| Compound | Symmetry | System | Method | Remark | Result |
|---|---|---|---|---|---|
| AsBr2Ca3Cl | P4/mmm, #123 | Sb substituting for As, sublattice concentration 1/4 | r2SCAN | - | unit-cell parameter a 5.876 Å; unit-cell parameter c 5.983 Å; average distance from the impurity site to the 6 nearest atoms 3.041 Å; relative change in volume per atom 2.412 % |
| SSe3SnTa | Pm, #6 | - | HSE06+D3(BJ) | - | density of states within about 0.2 eV of the Fermi energy 0.329 states/eV per atom |
| Ca2O3Zn | Immm, #71 | - | vdW-DF3-opt2 | - | electron band mass 0.36 mₑ |
| Cl3IIn2RbTl | Pm, #6 | - | HSE06 | - | V/N 39.0 A^3/atom |
| AsCuMg | P6_3mc, #186 | (10-10)-oriented surface, 10.6 Å thick film | PBEsol | - | surface energy 1.16 J/m² |
| 4H-silicon carbide | - | Ni substituting for Si (site 2 of 2), sublattice concentration 1/16 | r2SCAN | - | unit-cell parameter a 3.077 Å; unit-cell parameter c 10.12 Å; average distance from the impurity site to the 4 nearest atoms 1.959 Å; relative change in volume per atom 0.471 % |
| CaMgY2 | P4mm, #99 | Cd substituting for Ca, sublattice concentration 1/8 | PBEsol | - | substitution energy -0.33 eV |
| Cu6PdZn | P-6m2, #187 | - | r2SCAN | - | density of states within about 0.4 eV of the Fermi energy 0.313 states/eV per atom |
| OSc3Sn | C2/m, #12 | - | SG4 | - | density of states within about 0.4 eV of the Fermi energy 0.863 states/eV per atom |
| Ga5In3S4Se4 | Pm, #6 | two-dimensional structure, 2 monolayers | N12 | doubtful | IP 5.39 eV |
| CaPtAl | P4/nmm | (100) surface, 8.4 Å film | PBEsol | - | work function 3.54 eV |
| As4Ga8PSb3 | Cm, #8 | neutral missing As atom (site 4 of 4), 32 atoms per supercell, pure elements as reference | r²SCAN+D3(BJ) | - | defect formation enthalpy ΔH_f 3.31 eV |
| NbIr7 | Fm-3m | - | LDA | - | density of states within about 0.4 eV of the Fermi energy 0.768 states/eV per atom |
| B4GaP5 | R3m, #160 | Al substituting for Ga, sublattice concentration 1/4 | r2SCAN | - | unit-cell parameter a 3.319 Å; unit-cell parameter c 41.51 Å; average distance from the impurity site to the 4 nearest atoms 2.238 Å; relative change in volume per atom 0.059 % |
| Al19MgMo4 | C2, #5 | far configuration | HSE03 | doubtful: it includes the strain energy of another functional's geometry | E_int of the pair (< 0 for attraction) 0.105 eV |
| Fe2MnNi | P-6m2, #187 | (11-20)-oriented surface, 7.3 Å thick film | PBEsol | doubtful | density of states within about 0.2 eV of the Fermi energy 1.238 states/eV per atom; near-E_F spin polarization -15.71 %; maximum local spin moment 2.728 Bohr magnetons |
| CrInPt6 | P4/mmm, #123 | Mn substituting for Cr, sublattice concentration 1/4 | MACE-MPA-0 (machine-learned potential) | - | substitution energy -0.47 eV |
| ORb2S2Zn2 | C2/m, #12 | neutral O interstitial, 28 atoms per supercell, pure elements as reference | r2SCAN | - | defect formation enthalpy ΔH_f -0.58 eV |
| Al2AsIn2Sb3 | P3m1, #156 | - | MACE-MPA-0 (machine-learned potential) | - | B_0 47 GPa |
| In2AlSb3 | Pmmn | (100) surface, 10.0 Å film | HSE06 | - | theoretical bandgap energy 0.00 eV |
| CuPd2V | P4/mmm, #123 | (1 1 0)-oriented surface, 3.8 Å thick film | PBEsol | - | net magnetization 0.36 Bohr magnetons per atom |
| TaNbWSi6 | Fmm2 | (100) surface, 9.2 Å film | r²SCAN+D3(BJ)-ATM+SOC | - | work function 4.05 eV |
| L12 Ni3Pt | - | Rh substituting for Ni, sublattice concentration 1/24 | PBEsol | - | density of states within about 0.4 eV of the Fermi energy 1.506 states/eV per atom; near-E_F spin polarization -46.84 %; total magnetic moment per cell 19.27 Bohr magnetons; maximum local spin moment 0.760 Bohr magnetons |
| Ag2Nb3Se6Te | Amm2 | (010) surface, 10.2 Å film | HSE06 | doubtful | work function 4.22 eV |